| Crystal | Space group | Case | Method | Onset of the high-absorption region (α ≥ 10/μm) [eV] | Reflectance (589 nm) [%] | Index of refraction at 589 nm | Extinction coefficient k at 589 nm | Index of refraction at 193 nm | Extinction coefficient k at 193 nm |
|---|---|---|---|---|---|---|---|---|---|
| Hf₂N₂Se | P3̄m1 | - | r²SCAN | 3.024 | 27.47 | 3.203 | 0.001 | 2.480 | 2.093 |
| SrPbMgH₆ | P3m1 | +1.2% shear strain between [0001] and [1-100] | r²SCAN | 3.219 | 22.45 | 2.801 | 0.000 | 1.461 | 1.537 |